PBE0-D3(BJ)//ωB97X-D3(BJ) run on the gas-phase dissociative electron attachment e⁻ + AlCl(NMe2)2 → Al(NMe2)2⁻ + Cl (remark: not checked against measurements) finished: 0 K thermochemical limit for the reaction = 4.02 eV
HSE06 on r²SCAN geometries run on a-In-Ga-O (cation ratio In:Ga = 1:5), Ga atom (with a share of the trapped electrons; neighbours O at 1.92, 1.93, 2.00 and 2.15 Å; nearest metal Ga at 2.44 Å; 1.85 Å from the defect) at an O vacancy (charge 0; the missing O was bonded to 3 Ga; nearest metals Ga at 1.5 Å, Ga at 1.8 Å, Ga at 2.1 Å, Ga at 3.2 Å and Ga at 3.5 Å) (remark: such values missed their lab check; a learned potential made the glass; the sign means little, as η is near 1) finished: ⁷¹Ga quadrupole coupling C_Q (eQV_zz/h) = -26.8 MHz, EFG tensor asymmetry = 0.89
PBE0-D3(BJ) run on gas-phase reaction AlF3(NH3) → AlF3 + NH3 finished: Al-N bond distance to the departing ligand in the reactant complex = 1.994 Å, total Mayer-Wiberg bond order to the leaving ligand = 0.40, relaxed force constant of the cleaved bond, before cleavage = 150 N/m, q_Bader(LG), reactant (LG = leaving group) = 0.06 e, De (frozen fragment geometries) = 206 kJ/mol
transition-state theory on r²SCAN+rVV10 run on amorphous WO₃ surface bearing 4.1 OH groups per square nanometer, a model of the native oxide on W metal, reaction MoCl5 → MoCl4* + Cl*, surface cell area 1.46 nm², p = 10 Pa (remark: this method missed its lab check on sticking probabilities; one patch of a glass that a learned potential made; the saddle may be that of another motion; with estimated vibrations) finished: log10(A / s⁻¹) for the reaction from the adsorbed state at 250 °C = 13.8, log k (base 10, k in s⁻¹) for the surface reaction from the adsorbed state at 250 °C = 6.9
transition-state theory on rev-vdW-DF2//r²SCAN+rVV10 run on a-Si₃N₄ surface bearing 4.3 NH₂ groups and 4.3 NH groups per nm², reaction [C2H3O2]* + Ru(chd)(CO)3 → [C2H3O2]Ru(chd)(CO)2* + CO (Ru(chd)(CO)3 = tricarbonyl(1,3-cyclohexadiene)ruthenium) at a full inhibitor layer of acetic acid (bound by AcOH + NH2* → C2H3O2* + NH3; 4.3 per nm²), less one molecule per cell,, surface cell area 1.16 nm², p = 10 Pa (remark: not checked against measurements; from a constrained structure, not a true saddle; its edge-sharing tetrahedra may be unusually reactive; one patch of a glass that a learned potential made; the separated products may be too high; the slab has a lower form; with estimated vibrations) finished: log10 of the site-normalised net rate (s⁻¹) at 150 °C, parallel reactions not considered = -15.7, log10 of the site-normalised net rate (s⁻¹) at 250 °C, parallel reactions not considered = -12.7, log10 of the site-normalised net rate (s⁻¹) at 350 °C, parallel reactions not considered = -10.7
transition-state theory on HSE06-D3(BJ)//r²SCAN+rVV10 run on amorphous HfO₂ surface bearing 6.7 OH groups per nm², tricarbonyl(trimethylenemethane)ruthenium adsorbed on a full inhibitor layer of 3-hexyne (bound by hexyne + H* → C6H11*; 2.5 per nm²), less one molecule per cell,, slab cell with a surface area of 1.19 nm² (remark: not checked against measurements; one patch of a glass that a learned potential made; with estimated vibrations) finished: Arrhenius activation energy of molecular desorption at 250 °C = 0.79 eV, log10 k_des (k_des in s⁻¹) for desorption of the intact molecule at 150 °C = 8.1, log10 k_des (k_des in s⁻¹) for desorption of the intact molecule at 250 °C = 9.9, log10 k_des (k_des in s⁻¹) for desorption of the intact molecule at 350 °C = 11.1
r²SCAN-D4//ωB97X-D3(BJ) run on complex formed between TaI₅ and SiCl₃ prior to the gas-phase abstraction yielding TaI₄ and SiCl₃I, doublet spin state (remark: not checked against measurements; strong spin-orbit coupling is left out) finished: ΔH(298 K) relative to separated reactants = -7.3 kJ/mol
optB88-vdW//rev-vdW-DF2 run on COOH(a) → CO(a) + OH(a) at the Si-terminated NbSi₂(101̄2) surface (remark: not checked against measurements) finished: ΔE_rxn (species adsorbed separately) = -1.17 eV
RPBE on r²SCAN+rVV10 geometries run on one molybdenum atom on an unsupported 1T-TiS₂ monolayer with two sulfur vacancies, one on each side, at the closest possible distance (remark: the same calculation in r2SCAN+rVV10 missed its lab check; the empty opening is metastable; a lower state that displaces an atom of the sheet isn't counted) finished: adsorption energy at the most stable site, relative to the isolated atom (positive = bound) = 4.02 eV, ΔE at the most stable site, relative to an adatom on the defect-free sheet = -0.04 eV
DFT-PBEsol run on Al at the Ru(0001)/bcc Ta(110) coincidence interface, solute coverage 1 atom per 0.76 nm², 6:5 coincidence cell, 19.5° rotation, Ta strained 0.2% and -1.8% (remark: not checked against measurements; an idealized interface, with no sites tried inside the Ta) finished: E_seg,min (from a bulk Ru substitutional site, negative if bound) = -0.29 eV
r²SCAN+rVV10 run on clean InN(10-10), reaction SiH4(g) → SiH3* + H* (dissociative adsorption; SiH3 goes to the N atom and H to the In atom) at two bonded surface atoms (bare In and bare N), 1.61 nm² cell finished: ZPE shift of the forward reaction barrier, from the adsorbed state = 0.00 eV, zero-point energy correction to the transition-state energy relative to the separated reactants = 0.04 eV, ZPE(adsorbed state before reaction) − ZPE(separated reactants) = 0.04 eV, change in zero-point energy from the separated reactants to the product = 0.03 eV
RPBE on rescaled r²SCAN geometries run on AuAl₂ [Fm3̄m, cubic], V_Al–C complex, C next to 4 Al and 1 Au, host Au displaced off the lattice sites, including the vacancy's formation, C taken from diamond, removed Al referred to the pure element (remark: not checked against measurements) finished: E_sol (no ZPE) = 3.43 eV
DFT-PBEsol run on RuSi [Pm3̄m, cubic], randomly distributed Si vacancies, 6% of Si sites, equivalent to 2.8 per 100 total lattice sites finished: density = 8.68 g/cc, volumetric strain with respect to the ideal crystal with an equal number of sites (error bar of at least 0.5 percentage points) = -1.4 %
optB88-vdW//rev-vdW-DF2 run on adlayer of atomic C on Si-terminated IrSi(011) (axes b < a < c), lateral cell area: 1.57 nm² (remark: not checked against measurements; the surface itself rearranges) finished: adsorbate formation energy averaged over the layer, 5.1 nm⁻², with chemical potentials set by CH₄(g) and H₂(g) = 2.89 eV
PBE0-D3(BJ)//ωB97X-D3(BJ) run on oxidative addition reaction Ni(PF₃)₃ + H₂ → NiH₂(PF₃)₃ in the gas phase (remark: the same calculation in ωB97M-V missed its lab check on transition metals' reaction enthalpies; a species has a lower, rearranged form) finished: heat of reaction ΔH at 298 K = -1.9 kJ/mol
ωB97M-V/SMD//B3LYP-D4 run on second intermediate in the aqueous cleavage of the Ge-O bond of Ge(OH)3-OGe(OH)3 (a cluster model of GeO2) by HF2⁻ with NH4⁺, 3 further explicit waters, etchant at 1 mol/L, its parts already together, associative path; at this point: adduct finished: Ge-O WBO (bond to leaving group) = 0.39, IAO-derived charge of the germanium center = 1.78 e, IAO charge on the leaving O = -0.81 e, Wiberg bond index of the newly formed Ge–F bond = 0.52